Relaxed structures from a DFT study of Al(CH3CH(CH2)CH3)3 adsorbed on Al/Ni-terminated NiAl(110) precovered with 1.8 CH3CH(CH2)CH3 per nm²

They can include metastable forms and reference structures, such as a clean host or a free molecule. Learned potentials proposed many of the starting structures, and made any amorphous part.

A slab (Al57C24H54Ni56), relaxed in rev-vdW-DF2 with the first 56 atoms held:
191
Lattice="14.112 0 0 -4.704 11.6418 0 0 0 27.5" pbc="T T F"
Ni 0 0 6
Ni 7.056 0 6
Al 4.704 0.832 6
Al 11.76 0.832 6
Ni 2.352 1.663 6
Ni 9.408 1.663 6
Al 0 2.495 6
Al 7.056 2.495 6
Ni 4.704 3.326 6
Ni 11.76 3.326 6
Al 2.352 4.158 6
Al 9.408 4.158 6
Ni 0 4.989 6
Ni 7.056 4.989 6
Al -2.352 5.821 6
Al 4.704 5.821 6
Ni 2.352 6.652 6
Ni 9.408 6.652 6
Al 0 7.484 6
Al 7.056 7.484 6
Ni -2.352 8.316 6
Ni 4.704 8.316 6
Al 2.352 9.147 6
Al 9.408 9.147 6
Ni 0 9.979 6
Ni 7.056 9.979 6
Al -2.352 10.81 6
Al 4.704 10.81 6
Ni 3.528 0 8.037
Ni 10.584 0 8.037
Al 1.176 0.832 8.037
Al 8.232 0.832 8.037
Ni 5.88 1.663 8.037
Ni 12.936 1.663 8.037
Al 3.528 2.495 8.037
Al 10.584 2.495 8.037
Ni 1.176 3.326 8.037
Ni 8.232 3.326 8.037
Al -1.176 4.158 8.037
Al 5.88 4.158 8.037
Ni 3.528 4.989 8.037
Ni 10.584 4.989 8.037
Al 1.176 5.821 8.037
Al 8.232 5.821 8.037
Ni -1.176 6.652 8.037
Ni 5.88 6.652 8.037
Al 3.528 7.484 8.037
Al 10.584 7.484 8.037
Ni 1.176 8.316 8.037
Ni 8.232 8.316 8.037
Al -1.176 9.147 8.037
Al 5.88 9.147 8.037
Ni -3.528 9.979 8.037
Ni 3.528 9.979 8.037
Al 1.176 10.81 8.037
Al 8.232 10.81 8.037
Ni 7.08 0.019 10.01
Al 4.725 0.841 10.038
Al 11.752 0.817 10.031
Ni 9.415 1.677 10.04
Ni 4.719 3.331 9.999
Ni 11.739 3.311 10.041
Ni -0.007 4.969 10.027
Ni 7.073 4.99 10.025
Al 11.739 5.81 10.031
Ni 9.395 6.651 10.04
Al 7.054 7.494 10.042
Ni 7.066 9.982 10.013
Al 4.715 10.814 10.049
Ni 0.011 0.011 10.09
Ni 2.339 1.65 10.081
Al 0.01 2.488 10.092
Al 7.066 2.505 10.066
Al 2.335 4.146 10.076
Al 9.404 4.159 10.05
Al 4.699 5.83 10.082
Al 0.004 7.477 10.085
Ni -2.33 8.315 10.094
Ni 4.672 8.306 10.116
Al 2.334 9.147 10.119
Al 9.411 9.143 10.06
Ni -0.023 9.963 10.07
Al -2.357 10.804 10.07
Ni 2.375 6.691 10.158
Ni 3.563 0.023 11.931
Ni 12.826 1.627 11.943
Ni -1.25 6.563 11.944
Ni 10.596 0.024 11.977
Ni 5.91 1.679 11.989
Ni 8.264 3.36 12.017
Ni 3.523 4.953 11.966
Ni 10.546 4.99 11.973
Ni 5.939 6.685 11.957
Ni 8.222 8.297 11.981
Ni -3.536 9.96 11.994
Ni 3.571 10.043 11.977
Al 3.591 2.505 12.107
Ni 1.176 3.291 12.1
Al -1.218 4.146 12.111
Al 5.892 4.177 12.137
Al 1.16 5.755 12.108
Ni 1.129 8.283 12.091
Al 5.916 9.19 12.141
Al 1.216 10.857 12.083
Al 8.262 0.86 12.177
Al 8.225 5.814 12.228
Al 10.553 7.477 12.177
Al 8.219 10.778 12.181
Al 1.197 0.781 12.281
Al 10.555 2.503 12.254
Al -1.194 9.201 12.308
Al 3.54 7.523 12.458
H 1.026 8.311 13.905
C 0.886 1.916 14.017
H 0.939 3.046 13.977
C -0.073 8.614 13.993
H 6.072 1.731 14.087
H -1.27 6.802 14.185
H -0.154 1.734 14.347
H 11.514 2.928 14.437
C 3.935 7.157 14.448
H 5.021 6.938 14.514
H 4.169 10 14.528
Al 8.822 3.603 14.617
H 7.401 5.866 14.578
H 3.438 6.185 14.635
H 0.012 9.563 14.554
H 2.891 1.411 14.672
H -3.168 10.962 14.807
C -0.766 7.534 14.861
H 8.101 8.159 14.9
H 8.305 1.082 15.002
C 1.875 1.461 15.117
C 10.792 3.385 15.146
H 5.743 3.942 15.119
H 1.002 6.265 15.102
H -2.621 8.666 15.114
C 6.291 1.827 15.19
H 11.137 4.438 15.218
H 9.939 6.509 15.244
C 7.796 2.01 15.338
C 8.083 5.382 15.309
H 2.496 8.434 15.443
H 1.657 11.301 15.435
C 3.563 8.163 15.548
H 5.458 9.246 15.502
C 4.374 9.455 15.467
C 1.52 0.062 15.623
H 4.725 0.353 15.627
H 4.41 2.862 15.566
H 10.321 0.718 15.676
H 12.08 0.94 15.679
C 5.49 3.028 15.679
C 0.214 6.734 15.718
C -1.844 8.178 15.726
C 5.797 0.524 15.826
H 2.153 3.477 15.929
C 9.036 6.443 15.886
C 8.39 7.834 15.914
H 0.508 0.056 16.063
H 7.389 5.068 16.115
C 11.157 1.137 16.253
C 1.912 2.46 16.278
H -0.31 5.928 16.258
H 9.072 8.594 16.332
H 4.133 10.132 16.302
H 8.029 2.078 16.425
H -2.331 7.431 16.366
H -1.399 8.95 16.377
H -2.475 11.374 16.398
C 10.996 2.643 16.487
H 0.709 7.379 16.462
H 7.478 7.818 16.536
H -1.008 3.124 16.586
H 5.692 3.229 16.746
H 0.937 2.496 16.785
H 5.943 0.545 16.92
C 3.745 7.508 16.925
H 2.667 2.168 17.026
H 3.142 6.591 17.016
H 10.112 2.789 17.139
H 4.802 7.23 17.078
H 11.227 0.585 17.204
C 12.216 3.194 17.233
H 9.943 5.051 17.318
C 9.477 6.046 17.298
H 12.082 4.254 17.498
H 10.192 6.768 17.725
H 3.454 8.194 17.736
H 8.6 6.016 17.966
H 12.418 2.632 18.159

A slab (Al57C24H54Ni56), relaxed in rev-vdW-DF2 with the first 56 atoms held:
191
Lattice="14.112 0 0 -4.704 11.6418 0 0 0 27.5" pbc="T T F"
Ni 0 0 6
Ni 7.056 0 6
Al 4.704 0.832 6
Al 11.76 0.832 6
Ni 2.352 1.663 6
Ni 9.408 1.663 6
Al 0 2.495 6
Al 7.056 2.495 6
Ni 4.704 3.326 6
Ni 11.76 3.326 6
Al 2.352 4.158 6
Al 9.408 4.158 6
Ni 0 4.989 6
Ni 7.056 4.989 6
Al -2.352 5.821 6
Al 4.704 5.821 6
Ni 2.352 6.652 6
Ni 9.408 6.652 6
Al 0 7.484 6
Al 7.056 7.484 6
Ni -2.352 8.316 6
Ni 4.704 8.316 6
Al 2.352 9.147 6
Al 9.408 9.147 6
Ni 0 9.979 6
Ni 7.056 9.979 6
Al -2.352 10.81 6
Al 4.704 10.81 6
Ni 3.528 0 8.037
Ni 10.584 0 8.037
Al 1.176 0.832 8.037
Al 8.232 0.832 8.037
Ni 5.88 1.663 8.037
Ni 12.936 1.663 8.037
Al 3.528 2.495 8.037
Al 10.584 2.495 8.037
Ni 1.176 3.326 8.037
Ni 8.232 3.326 8.037
Al -1.176 4.158 8.037
Al 5.88 4.158 8.037
Ni 3.528 4.989 8.037
Ni 10.584 4.989 8.037
Al 1.176 5.821 8.037
Al 8.232 5.821 8.037
Ni -1.176 6.652 8.037
Ni 5.88 6.652 8.037
Al 3.528 7.484 8.037
Al 10.584 7.484 8.037
Ni 1.176 8.316 8.037
Ni 8.232 8.316 8.037
Al -1.176 9.147 8.037
Al 5.88 9.147 8.037
Ni -3.528 9.979 8.037
Ni 3.528 9.979 8.037
Al 1.176 10.81 8.037
Al 8.232 10.81 8.037
Ni 7.079 0.02 10.009
Al 4.724 0.844 10.038
Al 11.751 0.819 10.031
Ni 9.412 1.679 10.038
Ni 4.718 3.333 9.999
Ni 11.739 3.315 10.038
Ni -0.008 4.97 10.029
Ni 7.072 4.994 10.026
Al 11.737 5.811 10.033
Ni 9.392 6.653 10.041
Al 7.052 7.496 10.042
Ni 7.066 9.983 10.013
Al 4.714 10.815 10.049
Ni 0.009 0.013 10.091
Ni 2.338 1.652 10.08
Al 0.008 2.489 10.092
Al 7.066 2.508 10.069
Al 2.334 4.148 10.076
Al 9.402 4.161 10.051
Al 4.697 5.831 10.08
Al 0.002 7.479 10.085
Ni -2.332 8.316 10.094
Ni 4.669 8.308 10.114
Al 2.332 9.149 10.119
Al 9.41 9.145 10.06
Ni -0.023 9.965 10.071
Al -2.358 10.806 10.071
Ni 2.373 6.693 10.157
Ni 3.563 0.027 11.93
Ni 12.826 1.628 11.944
Ni -1.253 6.565 11.945
Ni 10.595 0.023 11.978
Ni 5.909 1.683 11.99
Ni 8.266 3.365 12.022
Ni 3.523 4.959 11.966
Ni 10.54 4.989 11.978
Ni 5.933 6.686 11.954
Ni 8.22 8.3 11.979
Ni -3.539 9.962 11.995
Ni 3.569 10.044 11.976
Al 3.589 2.509 12.107
Ni 1.172 3.295 12.099
Al -1.223 4.149 12.112
Al 5.889 4.18 12.137
Al 1.158 5.759 12.11
Ni 1.127 8.288 12.091
Al 5.914 9.19 12.138
Al 1.215 10.861 12.084
Al 8.26 0.862 12.174
Al 10.556 2.501 12.233
Al 8.22 5.818 12.24
Al 10.551 7.478 12.179
Al 8.218 10.781 12.182
Al 1.199 0.783 12.281
Al -1.197 9.205 12.307
Al 3.537 7.526 12.463
H 1.02 8.323 13.904
C 0.882 1.93 14.008
H 0.92 3.063 13.963
C -0.078 8.63 13.994
H 6.095 1.787 14.099
H -1.27 6.816 14.195
H -0.156 1.741 14.34
H 11.502 3.067 14.49
H 5.009 6.959 14.526
C 3.925 7.181 14.458
H 4.155 10.025 14.511
Al 8.833 3.708 14.63
H 7.357 5.959 14.55
H 0.011 9.581 14.552
H 2.894 1.469 14.677
H 3.424 6.212 14.653
H -3.124 10.994 14.817
C -0.771 7.555 14.867
H 8.024 8.258 14.856
H 8.346 1.187 15.011
C 1.874 1.5 15.116
H 5.717 3.992 15.118
H 1 6.294 15.123
H -2.63 8.685 15.107
C 6.316 1.89 15.2
C 10.79 3.537 15.199
H 11.133 4.592 15.25
H 9.884 6.639 15.241
C 7.818 2.104 15.345
C 8.045 5.486 15.284
H 2.487 8.467 15.444
H 1.717 11.366 15.447
C 3.554 8.197 15.549
H 5.448 9.283 15.488
C 4.363 9.489 15.455
C 1.545 0.098 15.628
H 4.416 2.886 15.596
H 4.777 0.394 15.651
C 5.494 3.077 15.691
C 0.21 6.766 15.734
C -1.854 8.202 15.724
C 5.848 0.581 15.842
H 10.36 0.872 15.786
H 12.115 1.128 15.78
H 2.11 3.526 15.917
C 8.971 6.566 15.869
C 8.307 7.948 15.876
H 0.53 0.074 16.062
H 7.35 5.155 16.083
C 1.88 2.506 16.27
H -0.312 5.966 16.281
H 8.978 8.721 16.289
H 4.125 10.174 16.285
C 11.19 1.319 16.352
H 8.05 2.178 16.432
H -2.342 7.456 16.367
H -1.413 8.977 16.374
H -2.449 11.429 16.409
H 0.702 7.422 16.47
H 7.391 7.928 16.491
C 11 2.826 16.556
H -1.013 3.355 16.666
H 0.897 2.529 16.763
H 5.708 3.293 16.753
H 6.001 0.605 16.935
C 3.738 7.554 16.932
H 2.629 2.232 17.03
H 3.136 6.638 17.032
H 4.795 7.278 17.087
H 10.109 2.966 17.199
H 11.273 0.788 17.314
C 12.201 3.415 17.302
H 9.878 5.203 17.329
C 9.396 6.189 17.291
H 12.041 4.476 17.549
H 10.089 6.928 17.721
H 3.446 8.248 17.737
H 8.508 6.15 17.945
H 12.408 2.874 18.24

A slab (Al57C24H54Ni56), relaxed in rev-vdW-DF2 with the first 56 atoms held:
191
Lattice="14.112 0 0 -4.704 11.6418 0 0 0 27.5" pbc="T T F"
Ni 0 0 6
Ni 7.056 0 6
Al 4.704 0.832 6
Al 11.76 0.832 6
Ni 2.352 1.663 6
Ni 9.408 1.663 6
Al 0 2.495 6
Al 7.056 2.495 6
Ni 4.704 3.326 6
Ni 11.76 3.326 6
Al 2.352 4.158 6
Al 9.408 4.158 6
Ni 0 4.989 6
Ni 7.056 4.989 6
Al -2.352 5.821 6
Al 4.704 5.821 6
Ni 2.352 6.652 6
Ni 9.408 6.652 6
Al 0 7.484 6
Al 7.056 7.484 6
Ni -2.352 8.316 6
Ni 4.704 8.316 6
Al 2.352 9.147 6
Al 9.408 9.147 6
Ni 0 9.979 6
Ni 7.056 9.979 6
Al -2.352 10.81 6
Al 4.704 10.81 6
Ni 3.528 0 8.037
Ni 10.584 0 8.037
Al 1.176 0.832 8.037
Al 8.232 0.832 8.037
Ni 5.88 1.663 8.037
Ni 12.936 1.663 8.037
Al 3.528 2.495 8.037
Al 10.584 2.495 8.037
Ni 1.176 3.326 8.037
Ni 8.232 3.326 8.037
Al -1.176 4.158 8.037
Al 5.88 4.158 8.037
Ni 3.528 4.989 8.037
Ni 10.584 4.989 8.037
Al 1.176 5.821 8.037
Al 8.232 5.821 8.037
Ni -1.176 6.652 8.037
Ni 5.88 6.652 8.037
Al 3.528 7.484 8.037
Al 10.584 7.484 8.037
Ni 1.176 8.316 8.037
Ni 8.232 8.316 8.037
Al -1.176 9.147 8.037
Al 5.88 9.147 8.037
Ni -3.528 9.979 8.037
Ni 3.528 9.979 8.037
Al 1.176 10.81 8.037
Al 8.232 10.81 8.037
Ni 7.052 0.002 10.03
Ni 2.376 1.673 10.023
Ni 9.383 1.655 9.999
Ni 4.697 3.307 10.034
Al 2.333 4.153 10.025
Al 0.025 7.481 10.037
Ni -2.333 8.312 10.022
Ni 0.007 9.977 10.049
Al -2.336 10.814 10.049
Al 4.697 10.796 10.017
Al 4.712 0.827 10.052
Al 11.77 0.823 10.073
Al -0.001 2.466 10.099
Al 7.049 2.489 10.073
Ni 11.805 3.327 10.13
Al 9.425 4.162 10.095
Ni -0.024 4.975 10.088
Ni 7.056 4.993 10.073
Al 4.72 5.823 10.08
Al 11.758 5.805 10.101
Ni 9.411 6.637 10.05
Ni 2.387 6.652 10.077
Al 7.043 7.466 10.091
Ni 4.684 8.293 10.082
Al 2.352 9.144 10.06
Al 9.423 9.13 10.061
Ni 7.088 9.992 10.063
Ni 9.403 11.615 10.082
Ni 3.491 4.902 11.914
Ni -1.111 6.741 11.949
Ni 3.539 9.979 11.949
Ni 5.769 11.605 11.931
Ni 3.569 -0.001 11.982
Ni 5.838 1.593 12.036
Al 10.519 2.446 12.043
Ni 1.22 3.324 11.981
Ni 8.213 3.304 12.005
Ni 1.191 8.312 11.989
Ni 8.251 8.306 11.977
Ni -3.48 9.992 11.958
Al 1.245 0.837 12.126
Ni 12.937 1.616 12.059
Al 5.878 4.077 12.121
Ni 10.618 4.979 12.102
Ni 5.874 6.593 12.103
Al 10.593 7.522 12.139
Al 5.907 9.152 12.091
Al 8.194 0.812 12.185
Al 1.197 5.819 12.168
Al 8.258 5.815 12.182
Al -1.163 9.16 12.188
Al 1.208 10.782 12.189
Al 3.544 2.47 12.25
Al -1.119 4.127 12.318
Al 3.527 7.505 12.319
Al 8.276 10.757 12.284
H 12.638 1.421 13.892
H 5.625 6.356 13.919
C 12.599 0.285 13.972
H 10.823 4.818 13.953
C 4.665 6.962 14.015
C 11.932 4.58 14.054
H 11.543 0.107 14.256
H 8.187 2.841 14.314
H -1.339 6.554 14.365
H 3.117 3.117 14.504
H 3.999 6.205 14.471
H 5.487 8.916 14.503
H 11.894 3.609 14.584
Al 5.219 1.305 14.659
H 0.206 10.311 14.709
H -1.323 11.162 14.727
H 3.029 9.087 14.841
H 8.917 9.409 14.775
H 0.449 0.081 14.879
H 4.673 3.802 14.905
H 0.44 4.846 14.916
C -1.593 5.664 14.983
C 4.962 8.084 15.03
C 4.035 2.917 15.097
C -0.313 11.17 15.187
C 8.799 11.564 15.173
H 7.557 0.517 15.256
C 8.022 2.626 15.402
H 9.813 1.38 15.475
C 7.037 1.462 15.52
H 6.574 4.262 15.527
H 10.59 6.528 15.547
C 3.68 8.661 15.622
C 8.619 10.101 15.58
C -0.308 5.183 15.655
H 6.863 7.237 15.701
H 7.56 9.906 15.818
H 10.109 3.088 15.903
H 8.239 4.731 15.943
C 9.388 2.259 15.989
C 7.496 3.92 16.022
C 11.486 6.099 16.027
H 13.308 1.9 16.089
C 5.905 7.579 16.126
H 3.11 7.872 16.143
H 1.471 2.7 16.187
H 2.317 1.141 16.255
H -0.517 4.333 16.326
H 0.147 5.985 16.258
H 3.901 9.456 16.35
C 13.179 0.84 16.357
H -1.555 9.012 16.364
H 2.728 4.894 16.542
H 9.215 9.862 16.474
H 6.783 1.344 16.598
C 3.588 2.894 16.579
H 11.164 5.237 16.634
H -2.581 10.434 16.643
H 12.134 0.695 16.676
C 2.265 2.141 16.709
H 5.449 6.732 16.663
H -2.212 6.857 16.71
H 0.976 9.189 16.705
C -0.432 10.839 16.695
H 6.119 8.368 16.864
C -1.647 9.941 16.953
H 1.733 10.764 17.029
H 9.293 2.002 17.059
H 7.266 3.776 17.092
C 3.448 4.312 17.143
H 4.413 4.841 17.122
H 13.831 0.625 17.218
H 4.351 2.373 17.192
C 0.836 10.157 17.215
H 4.129 0.126 17.278
H 1.961 2.025 17.762
H -1.739 9.666 18.017
H 3.089 4.3 18.185
H 0.771 9.963 18.297

A slab (Al57C24H54Ni56), relaxed in rev-vdW-DF2 with the first 56 atoms held:
191
Lattice="14.112 0 0 -4.704 11.6418 0 0 0 27.5" pbc="T T F"
Ni 0 0 6
Ni 7.056 0 6
Al 4.704 0.832 6
Al 11.76 0.832 6
Ni 2.352 1.663 6
Ni 9.408 1.663 6
Al 0 2.495 6
Al 7.056 2.495 6
Ni 4.704 3.326 6
Ni 11.76 3.326 6
Al 2.352 4.158 6
Al 9.408 4.158 6
Ni 0 4.989 6
Ni 7.056 4.989 6
Al -2.352 5.821 6
Al 4.704 5.821 6
Ni 2.352 6.652 6
Ni 9.408 6.652 6
Al 0 7.484 6
Al 7.056 7.484 6
Ni -2.352 8.316 6
Ni 4.704 8.316 6
Al 2.352 9.147 6
Al 9.408 9.147 6
Ni 0 9.979 6
Ni 7.056 9.979 6
Al -2.352 10.81 6
Al 4.704 10.81 6
Ni 3.528 0 8.037
Ni 10.584 0 8.037
Al 1.176 0.832 8.037
Al 8.232 0.832 8.037
Ni 5.88 1.663 8.037
Ni 12.936 1.663 8.037
Al 3.528 2.495 8.037
Al 10.584 2.495 8.037
Ni 1.176 3.326 8.037
Ni 8.232 3.326 8.037
Al -1.176 4.158 8.037
Al 5.88 4.158 8.037
Ni 3.528 4.989 8.037
Ni 10.584 4.989 8.037
Al 1.176 5.821 8.037
Al 8.232 5.821 8.037
Ni -1.176 6.652 8.037
Ni 5.88 6.652 8.037
Al 3.528 7.484 8.037
Al 10.584 7.484 8.037
Ni 1.176 8.316 8.037
Ni 8.232 8.316 8.037
Al -1.176 9.147 8.037
Al 5.88 9.147 8.037
Ni -3.528 9.979 8.037
Ni 3.528 9.979 8.037
Al 1.176 10.81 8.037
Al 8.232 10.81 8.037
Ni 2.36 1.633 10.048
Ni 9.422 1.666 10.029
Al 7.079 2.511 10.032
Ni 4.714 3.323 10.022
Ni 11.761 3.32 10.037
Al 2.343 4.133 10.043
Ni -0.029 4.983 10.034
Ni 7.067 5 10.038
Ni 9.392 6.633 10.005
Al 7.054 7.489 10.049
Al 9.396 9.138 10.037
Ni 7.06 9.983 10.034
Al 4.724 10.828 10.039
Ni -4.701 11.633 10.023
Ni 7.041 0.003 10.082
Al 4.706 0.805 10.101
Al 11.768 0.833 10.064
Al -0.001 2.481 10.064
Al 9.414 4.154 10.061
Al -2.351 5.818 10.09
Al 4.718 5.816 10.065
Ni 2.378 6.647 10.071
Al 0 7.472 10.12
Ni -2.345 8.31 10.079
Ni 4.694 8.316 10.083
Al 2.365 9.143 10.072
Al -2.324 10.804 10.1
Ni 0.016 9.939 10.216
Ni 5.96 1.784 11.94
Ni 3.537 4.957 11.948
Ni -3.593 9.955 11.941
Ni 3.608 10.063 11.947
Ni 10.605 0.006 11.996
Ni 12.93 1.643 11.999
Ni 1.168 3.269 11.986
Ni 8.239 3.341 11.986
Ni 10.559 4.96 11.996
Ni 5.916 6.669 11.983
Ni 1.309 8.26 12.013
Ni 8.213 8.313 11.972
Al 3.53 2.514 12.127
Al 1.183 5.716 12.084
Ni -1.206 6.574 12.097
Al 10.5 7.446 12.09
Ni -1.176 11.626 12.101
Al 1.163 0.796 12.181
Al 8.276 0.863 12.164
Al 10.584 2.487 12.19
Al -1.189 4.113 12.19
Al 5.886 4.202 12.193
Al 8.234 5.819 12.213
Al -1.259 9.076 12.242
Al 5.912 9.162 12.176
Al 8.229 10.809 12.194
Al 3.602 7.436 12.269
Al 1.216 10.83 12.251
H 1.503 8.319 13.935
H -0.856 11.568 13.938
H -1.011 6.854 13.951
C -1.279 7.957 14.022
C 2.606 8.081 13.997
C 0.241 11.266 14.027
H 5.974 1.521 14.306
H 3.05 9.037 14.332
H 10.675 7.904 14.368
H -0.391 8.346 14.55
H 0.163 10.312 14.579
H -1 2.745 14.652
H 2.527 6.021 14.706
H 4.938 6.727 14.746
H -2.737 10.235 14.781
C 5.606 0.682 14.939
C -2.502 8.07 14.955
H 8.203 9.684 15.039
H 2.875 11.37 14.952
H 1.42 2.641 15.072
H 8.514 2.654 15.076
C 2.792 7.019 15.113
H 9.922 3.716 15.266
H 3.754 1.736 15.408
H 6.566 10.255 15.443
H 12.074 3.873 15.518
H 11.673 5.985 15.586
C 4.25 6.971 15.573
C -2.619 9.465 15.563
C 6.808 0.079 15.662
C -1.246 3.117 15.67
C 8.983 3.394 15.746
H 0.201 4.722 15.678
H 8.318 4.274 15.781
C 7.419 9.655 15.814
C 4.602 1.267 15.932
H 7.079 8.609 15.898
C -2.475 6.989 16.038
H 0.813 7.264 16.023
H 4.554 7.949 15.986
C 1.251 2.92 16.125
H 13.971 -0.001 16.228
H -3.486 9.528 16.236
H -1.717 9.708 16.15
H 7.273 0.813 16.335
C 0.005 3.796 16.26
C 1.875 7.307 16.307
H 1.792 10.853 16.269
H 4.388 6.212 16.36
H 9.607 0.779 16.474
H 2.149 3.451 16.482
H 4.196 0.48 16.59
Al 12.009 1.557 16.561
H 5.072 2.035 16.568
H 1.156 1.991 16.712
H 10.74 7.044 16.676
H -1.589 7.107 16.684
H 2.082 8.309 16.718
C 8.461 11.636 16.988
C 10.097 1.547 17.106
C 9.231 2.82 17.14
H 2.038 6.572 17.111
C 7.931 10.199 17.146
H 8.777 9.552 17.456
H 8.24 2.551 17.56
C -0.21 4.21 17.718
H 10.804 4.229 17.681
H -1.081 4.873 17.83
H 13.677 0.295 17.928
H 5.929 10.574 17.936
H 10.105 1.097 18.118
C 9.833 3.88 18.067
H 0.669 4.734 18.124
H 9.175 4.759 18.151
C 6.86 10.067 18.232
H -0.382 3.32 18.352
H 6.617 9.008 18.415
H 9.996 3.48 19.08
H 7.195 10.505 19.185

A slab (Al57C24H54Ni56), relaxed in rev-vdW-DF2 with the first 56 atoms held:
191
Lattice="14.112 0 0 -4.704 11.6418 0 0 0 27.5" pbc="T T F"
Ni 0 0 6
Ni 7.056 0 6
Al 4.704 0.832 6
Al 11.76 0.832 6
Ni 2.352 1.663 6
Ni 9.408 1.663 6
Al 0 2.495 6
Al 7.056 2.495 6
Ni 4.704 3.326 6
Ni 11.76 3.326 6
Al 2.352 4.158 6
Al 9.408 4.158 6
Ni 0 4.989 6
Ni 7.056 4.989 6
Al -2.352 5.821 6
Al 4.704 5.821 6
Ni 2.352 6.652 6
Ni 9.408 6.652 6
Al 0 7.484 6
Al 7.056 7.484 6
Ni -2.352 8.316 6
Ni 4.704 8.316 6
Al 2.352 9.147 6
Al 9.408 9.147 6
Ni 0 9.979 6
Ni 7.056 9.979 6
Al -2.352 10.81 6
Al 4.704 10.81 6
Ni 3.528 0 8.037
Ni 10.584 0 8.037
Al 1.176 0.832 8.037
Al 8.232 0.832 8.037
Ni 5.88 1.663 8.037
Ni 12.936 1.663 8.037
Al 3.528 2.495 8.037
Al 10.584 2.495 8.037
Ni 1.176 3.326 8.037
Ni 8.232 3.326 8.037
Al -1.176 4.158 8.037
Al 5.88 4.158 8.037
Ni 3.528 4.989 8.037
Ni 10.584 4.989 8.037
Al 1.176 5.821 8.037
Al 8.232 5.821 8.037
Ni -1.176 6.652 8.037
Ni 5.88 6.652 8.037
Al 3.528 7.484 8.037
Al 10.584 7.484 8.037
Ni 1.176 8.316 8.037
Ni 8.232 8.316 8.037
Al -1.176 9.147 8.037
Al 5.88 9.147 8.037
Ni -3.528 9.979 8.037
Ni 3.528 9.979 8.037
Al 1.176 10.81 8.037
Al 8.232 10.81 8.037
Ni 14.105 0.004 10.049
Al 4.666 0.828 10.025
Ni 2.337 1.67 10.016
Al 0.006 2.522 10.032
Ni 0.002 5.01 10.028
Ni 2.351 6.663 10.045
Ni 9.412 6.694 10.035
Ni -2.355 8.322 10.037
Ni 4.7 8.329 10.039
Ni 7.038 10.001 10.047
Ni 2.301 11.617 10.022
Al 11.723 0.856 10.096
Al 7.053 2.514 10.065
Ni 4.72 3.342 10.074
Ni 11.737 3.315 10.098
Al 2.352 4.162 10.057
Al 9.378 4.169 10.094
Ni 7.022 5.011 10.082
Al -2.343 5.816 10.051
Al 4.694 5.831 10.062
Al 0.012 7.504 10.071
Al 7.081 7.532 10.106
Al 2.351 9.147 10.062
Al 9.398 9.163 10.053
Ni 0.025 9.997 10.083
Al -2.361 10.804 10.053
Al 4.679 10.82 10.101
Ni 9.407 1.695 10.15
Ni 5.785 1.597 11.896
Ni 13.046 1.707 11.948
Ni 3.495 0.007 11.961
Ni 1.174 3.356 11.983
Ni 3.509 4.986 11.99
Ni 10.591 4.996 11.978
Ni -1.141 6.658 11.983
Ni 5.859 6.668 11.96
Ni 1.235 8.359 12.041
Ni -3.494 9.962 11.999
Al 8.132 0.767 12.052
Al 1.199 0.866 12.147
Ni 8.18 3.34 12.06
Al 8.252 5.906 12.09
Al 10.653 7.426 12.121
Al -1.158 9.13 12.131
Al 5.85 9.149 12.146
Ni 3.406 9.915 12.061
Al 8.18 10.865 12.073
Ni 5.822 11.641 12.075
Al 3.492 2.509 12.166
Al -1.163 4.195 12.16
Al 1.182 5.833 12.169
Al 3.547 7.453 12.181
Ni 8.396 8.45 12.152
Al 10.558 2.537 12.332
Al 5.842 4.194 12.296
Al 1.085 10.851 12.547
C 9.022 9.549 13.85
H 7.967 3.111 13.865
H 10.104 9.886 13.867
H 10.625 0.369 14.009
C 6.924 3.561 13.981
C 10.676 1.494 14.124
H 8.5 10.523 14.07
H -1.12 11.634 14.091
H 12.811 1.779 14.32
H 6.358 2.7 14.38
Al 2.181 9.269 14.439
H 7.436 5.574 14.578
H 6.135 0.425 14.669
H 9.744 1.726 14.675
H 9.503 6.748 14.704
H 11.672 3.987 14.836
H 2.275 6.099 14.77
H 0.181 7.691 14.825
H 7.035 7.66 14.755
C 0.881 11.111 14.762
H 4.975 5.341 14.908
H 4.4 10.621 14.941
C 11.918 1.809 14.985
H -1.298 9.328 15.015
C 7.047 4.653 15.062
H 10.836 7.854 15.125
C -0.604 11.402 15.057
H -0.068 5.356 15.196
C 8.85 8.78 15.196
H 4.381 1.894 15.421
C 9.791 7.588 15.357
C 1.119 7.84 15.386
H 4.473 8.932 15.404
H 6.736 9.279 15.413
C 7.4 8.404 15.48
C 3.828 9.831 15.457
C 11.837 3.206 15.598
H 9.048 4.085 15.709
C 5.69 4.989 15.671
C 1.747 6.468 15.678
C -1.345 10.217 15.664
H 1.286 10.697 15.712
H 7.453 11.39 15.692
H -2.408 10.468 15.819
C 3.949 1.013 15.924
C 0.668 5.433 16.012
H 9.151 9.517 15.97
C 12.141 0.774 16.092
H 2.886 1.23 16.123
H -1.351 3.451 16.141
C 8.05 4.244 16.143
H 5.254 4.1 16.157
H 1.103 4.432 16.175
H 11.001 3.258 16.314
H 5.786 5.776 16.435
H 9.765 7.223 16.396
H 0.818 8.291 16.355
H 7.383 0.538 16.483
H 3.622 7.192 16.543
H 7.299 7.986 16.495
H 13.095 0.954 16.614
H 7.734 3.305 16.63
H -0.917 9.934 16.641
H 9.122 0.596 16.814
H 11.335 0.821 16.842
C 2.777 6.54 16.805
H 4.462 0.89 16.892
H 8.136 5.019 16.922
H 0.122 5.726 16.926
C 3.6 10.229 16.939
H 3.18 5.543 17.041
C 8.179 0.107 17.105
H 2.66 9.77 17.308
H 5.69 10.162 17.553
H 2.312 6.943 17.721
H 4.827 8.624 17.792
C 4.726 9.718 17.85
H 7.971 0.376 18.153
H 4.539 9.987 18.902
